[DD-RSH-CAM] Ga1 In1 O4 Zn1 in #160, Au at the Zn position (remark: a further charge may be stable; this method missed its lab check): lowest stable charge = -1 e